At the r2SCAN+U level, CaNi2O3(O2) (space group Pmmn) shows a density of 3.84 g/cm³ and an energy above competing phases of 124 meV/atom.
At the r2SCAN level, BeO2Zn (space group Pmc21, orthorhombic) shows a density of 4.86 g/cm³ and an energy above competing phases of 60 meV/atom.
According to r2SCAN+rVV10, In2P2Pb (space group P63/mmc, hexagonal) has a density of 6.47 g/cm³, an energy above competing phases of 117 meV/atom, a cohesive energy of 3.26 eV/atom and a states at Fermi level of 0.07 per eV per atom.
According to r2SCAN, Ir2LiSi2 (space group I4/mmm, tetragonal) has a density of 9.50 g/cm³, an energy above competing phases of 17 meV/atom, a cohesive energy of 5.72 eV/atom and a states at Fermi level of 0.42 per eV per atom.
At the r2SCAN level, BaLa2Mn2O7 (space group I4/mmm) shows a density of 6.62 g/cm³, an energy above competing phases of 2 meV/atom, a cohesive energy of 6.03 eV/atom and a states at Fermi level of 0.08 per eV per atom.
According to r2SCAN+rVV10, PbSrTe2 (space group P-3m1, trigonal) has a density of 6.40 g/cm³, an energy above competing phases of 12 meV/atom and a cohesive energy of 3.77 eV/atom.
At the r2SCAN+U level, BaNdFeO4 (space group Pnma) shows a density of 6.56 g/cm³ and an energy above competing phases of -15 meV/atom.
At the r2SCAN level, AgF6Sn (space group P-1, triclinic) shows a density of 4.86 g/cm³, an energy above competing phases of -33 meV/atom and a cohesive energy of 3.60 eV/atom.